initially clean Cu(110) with 8.4 S atoms added per nm², recoil ejection of S from the surface, kick along the outward normal to the S atom, which has 4 S-Cu bonds to the surface and is outermost, 0.72 nm² cell at 0 K, one trajectory after a recoil of 6.292 eV
functional: r2SCAN molecular dynamics
F_restoring on S at t = 8.74 fs: 1.92 eV/Å
F_restoring on S at t = 18.4 fs: 2.55 eV/Å
F_restoring on S at t = 27.53 fs: 2.35 eV/Å
F_restoring on S at t = 40.1 fs: 1.73 eV/Å
F_restoring on S at t = 54.72 fs: 1.48 eV/Å
F_restoring on S at t = 75.26 fs: 1.02 eV/Å